First-principles data

When GeSiO4(1 0 0) [P-421m, no. 113] (d_slab = 6.5 Å) is calculated with DFT-PBEsol, the CBM depth below vacuum is 5.60 eV.
We ran DFT-PBEsol on the (11-20) surface of MgCd3ZnTe5 [R3m] (4.5 Å film) and found that its CBM depth below vacuum is 3.30 eV.
When Be2Cd3S4Te(1 0 0) [I-4m2, no. 119] (d_slab = 7.7 Å) is calculated with PBE+D3(BJ), the CBM depth below vacuum is 3.68 eV.
We ran DFT-PBE on β-ruthenium tetraphosphide(0 0 1) (d_slab = 18.5 Å) and found that its CBM depth below vacuum is 4.71 eV.
We ran hybrid DFT (HSE06) on CuNbO3(1 0 0) [C2/m, no. 12] (d_slab = 7.6 Å) and found that its CBM depth below vacuum is 3.85 eV.
We ran HSE06@PBE on the (110) surface of BN [F-43m] (16.7 Å film) and found that its CBM depth below vacuum is 3.62 eV. In the lab, BN (cubic, F-43m) shows an electron affinity of -0.3 eV.
We ran hybrid DFT (HSE06) on the (111) surface of C [Fd-3m] (16.4 Å film, hydrogen-capped) and found that its CBM depth below vacuum is 0.86 eV.
We ran DFT (LDA) on a sheet of InTe and found that its CBM depth below vacuum is 3.93 eV.
When rhodium sesquisulfide(0001) [R-3c, no. 167] (d_slab = 10.6 Å) is calculated with DFT-PBEsol, the CBM depth below vacuum is 4.91 eV.
When the (11-20) surface of AgCuClBr [P3m1] (7.9 Å film) is calculated with DFT (LDA), the CBM depth below vacuum is 4.73 eV.
When a (110) surface slab of cadmium selenide (t ≈ 8 Å, outermost Se atoms replaced with S) is calculated with PBE+SOC, the CBM depth below vacuum is 4.54 eV.
When rutile-type silicon dioxide(1 0 0) (d_slab = 14.7 Å) is calculated with DFT-PBEsol, the CBM depth below vacuum is 3.98 eV. Experiment gives SiO2 (amorphous) an electron affinity of 0.9 eV (298 K).